gas-phase adduct of Rh(CH2CHCH2)(CO)2 with PH3 preceding protonolysis to Rh(PH2)(CO)2 and CH3CHCH2, spin multiplicity 1 by ωB97X-D3(BJ) => H-C distance (bond that the reaction forms) 3.46 Å, H-C Mayer bond order (bond that the reaction forms) 0.00
transition state of the gas-phase protolysis Co(EtCp)2 + HCOOH → Co(EtCp)(HCOO) + EtCpH, doublet path; EtCpH: 1-ethylcyclopentadiene by ωB97X-D3(BJ) => H-C distance (forming bond) 1.44 Å, H-C Mayer bond order (forming bond) 0.44
transition state of the gas-phase protolysis Ru(C2H5)Cp(CO)2 + CH3SH → Ru(C2H5)(CH3S)(CO)2 + CpH, singlet pathway by ωB97X-D3(BJ) => H-C distance (forming bond) 1.41 Å, H-C Mayer bond order (forming bond) 0.42
transition state of the gas-phase silylation Pt(CH3)2(cod) + SiHCl3 → Pt(SiCl3)(CH3)(cod) + CH4, singlet path, step 2 of 2; cod: 1,5-cyclooctadiene by ωB97X-D3(BJ) => H-C distance (bond that the reaction forms) 1.59 Å, H-C Mayer bond order (bond that the reaction forms) 0.37
gas-phase protonolysis TS for Pt(CH3O)(CH3)(CO)2 + CH3OH → Pt(CH3O)2(CO)2 + CH4, singlet pathway by ωB97X-D3(BJ) => H-C distance (forming bond) 1.36 Å, H-C Mayer bond order (forming bond) 0.51
transition state of the gas-phase protolysis Ni(CH2CHCH2)2 + CH3C(O)OH → Ni(CH2CHCH2)(CH3C(O)O) + CH3CHCH2, singlet pathway by ωB97X-D3(BJ) => H-C distance (forming bond) 1.39 Å, H-C Mayer bond order (forming bond) 0.47
product complex for the gas-phase protonolysis reaction Ni(CH2CHCH2)2 + CH3SH → Ni(CH2CHCH2)(CH3S) + CH3CHCH2, spin multiplicity 1 by ωB97X-D3(BJ) => H-C distance (bond that the reaction forms) 1.10 Å, H-C Mayer bond order (bond that the reaction forms) 0.96
transition state of the gas-phase protolysis MnCp2 + CH3SH → Mn(CH3S)Cp + CpH, sextet path by ωB97X-D3(BJ) => H-C distance (forming bond) 1.40 Å, H-C Mayer bond order (forming bond) 0.43